Computed values

Sb4Te2Se (space group R-3m), temperature: 300, doping: 20; a constant relaxation time in r²SCAN with spin-orbit coupling; Seebeck coefficient at room temperature and an electron concentration of 10²⁰ cm⁻³ in the constant relaxation time approximation: -152 μV/K; constant-relaxation-time thermoelectric power for 10²⁰ holes/cm³ at room temperature: 57 μV/K
Na3Cu3P2 (space group R-3m), temperature: 300, doping: 20; a constant relaxation time in r²SCAN; Seebeck coefficient at room temperature and an electron concentration of 10²⁰ cm⁻³ in the constant relaxation time approximation: -134 μV/K; constant-relaxation-time thermoelectric power for 10²⁰ holes/cm³ at room temperature: 153 μV/K
ordered Ge0.5Si0.5 (space group P63mc), temperature: 300, doping: 20; a constant relaxation time in r²SCAN with spin-orbit coupling; Seebeck coefficient at room temperature and an electron concentration of 10²⁰ cm⁻³ in the constant relaxation time approximation: -174 μV/K; constant-relaxation-time thermoelectric power for 10²⁰ holes/cm³ at room temperature: 83 μV/K
HoAlSiO (space group P4/nmm), temperature: 300, doping: 20; a constant relaxation time in PBEsol with spin-orbit coupling; Seebeck coefficient at room temperature and an electron concentration of 10²⁰ cm⁻³ in the constant relaxation time approximation: -12 μV/K; constant-relaxation-time thermoelectric power for 10²⁰ holes/cm³ at room temperature: 76 μV/K
GaAlO3 (space group R-3), temperature: 300, doping: 20; a constant relaxation time in r²SCAN; Seebeck coefficient at room temperature and an electron concentration of 10²⁰ cm⁻³ in the constant relaxation time approximation: -49 μV/K; constant-relaxation-time thermoelectric power for 10²⁰ holes/cm³ at room temperature: 337 μV/K
ordered ZrBr0.5Cl0.5 (space group R3m), temperature: 300, doping: 20; a constant relaxation time in r²SCAN with spin-orbit coupling; Seebeck coefficient at room temperature and an electron concentration of 10²⁰ cm⁻³ in the constant relaxation time approximation: -54 μV/K; constant-relaxation-time thermoelectric power for 10²⁰ holes/cm³ at room temperature: -15 μV/K
PbSnI4 (space group P21/m), temperature: 300, doping: 20; a constant relaxation time in r²SCAN; Seebeck coefficient at room temperature and an electron concentration of 10²⁰ cm⁻³ in the constant relaxation time approximation: -198 μV/K; constant-relaxation-time thermoelectric power for 10²⁰ holes/cm³ at room temperature: 162 μV/K